First-principles data

With r²SCAN+rVV10, we obtain for TlAlS2 (C2/c) a formation energy of -1.05 eV atom⁻¹.
Calculations on Fe2TiO5 (Cmc21) with r²SCAN+U yield a formation energy of -2.28 eV atom⁻¹. Experimentally, Fe2TiO5 (pseudobrookite, Cmcm) has a formation enthalpy of -1753.5 kJ/mol (298 K).
With DFT (r2SCAN), we obtain for Sr₈Mn₂FeN₈ (C2/m) a formation energy of -0.85 eV atom⁻¹.
Calculations on MgTiN₂ (R3̄m) with hybrid DFT (HSE06) yield a formation energy of -1.45 eV atom⁻¹.
Calculations on LiAl₅As₄S₂ (Pmc2₁) with r²SCAN+rVV10 yield a formation energy of -0.87 eV atom⁻¹.
With DFT-PBEsol, we obtain for Na2Sn2(SO4)3 (I213) a formation energy of -1.61 eV atom⁻¹.
With DFT (r2SCAN), we obtain for Ti5AlSb3 (P63/mcm) a formation energy of -0.56 eV atom⁻¹.
Calculations on K₃BaSc₄AsSe₇ (Cm) with DFT (r2SCAN) yield a formation energy of -1.84 eV atom⁻¹.
With DFT (r2SCAN), we obtain for Ti₇Ta₂Sn₂C₆As₂ (R3̄m) a formation energy of -0.84 eV atom⁻¹.
With DFT (r2SCAN), we obtain for CuMg₃₀InV₁₆O₇₂ (P3) a formation energy of -2.73 eV atom⁻¹.
Calculations on Na3Dy4Cu24ZnO32 (I23) with r²SCAN+U yield a formation energy of -1.36 eV atom⁻¹.
Calculations on In₄AlN₅ (I4̄) with DFT (r2SCAN) yield a formation energy of -0.37 eV atom⁻¹.
With DFT (r2SCAN), we obtain for Ni2PtIrO8 (Cmmm) a formation energy of -0.84 eV atom⁻¹.
With vdW-DF3-opt2, we obtain for Tl₃GeS₃ (C2/m) a formation energy of -0.34 eV atom⁻¹.
With r²SCAN+rVV10, we obtain for ScS (P6₃/mmc) a formation energy of -2.17 eV atom⁻¹. In experiments on ScS (NaCl type, Fm-3m), the formation enthalpy is -413 kJ/mol, or -2.14 eV/atom (298 K).
With DFT (r2SCAN), we obtain for AgAuO2 (P21/c) a formation energy of -0.22 eV atom⁻¹.